DFT results

1. SnPbSi4C3Ge3 (space group Cm): r2SCAN D(E) averaged from about 0.4 eV below to about 0.4 eV above EF 0.260 states/eV per atom
2. Td-tungsten ditelluride: PW91 D(E) averaged from about 0.4 eV below to about 0.4 eV above EF 0.285 states/eV per atom
3. trigonal ZrTa5C6 (space group P-3m1): r²SCAN+D3(BJ) D(E) averaged from about 0.4 eV below to about 0.4 eV above EF 0.280 states/eV per atom
4. tetragonal NiZnAl4 (space group I422), cadmium atom occupying a zinc lattice site (Cd_{Zn}), 1 in every 4 substituted: PBE D(E) averaged from about 0.4 eV below to about 0.4 eV above EF 0.378 states/eV per atom
5. tetragonal PdPb2 (space group I4/mcm): r2SCAN D(E) averaged from about 0.4 eV below to about 0.4 eV above EF 0.445 states/eV per atom
6. NiAs-type CrSb (space group P63/mmc), (11-20) surface, 4.0 Å film: PBE D(E) averaged from about 0.4 eV below to about 0.4 eV above EF 0.525 states/eV per atom, spin polarization ratio near the Fermi energy 62.66 %, highest spin magnetic moment among all atomic sites 3.213 Bohr magnetons
7. hexagonal Ba2Mn2Bi2O (space group P6_3/mmc), gallium atom occupying a manganese lattice site (Ga_{Mn}), 25% Ga-doped: r²SCAN+rVV10 (remark: not the ground state) D(E) averaged from about 0.4 eV below to about 0.4 eV above EF 0.191 states/eV per atom, spin polarization ratio near the Fermi energy -32.18 %, total spin magnetic moment of the cell 14.76 Bohr magnetons, highest spin magnetic moment among all atomic sites 3.736 Bohr magnetons
8. rutile chromium dioxide (space group P4_2/mnm): PBE+U D(E) averaged from about 0.4 eV below to about 0.4 eV above EF 0.175 states/eV per atom, spin polarization ratio near the Fermi energy 98.82 %, highest spin magnetic moment among all atomic sites 2.347 Bohr magnetons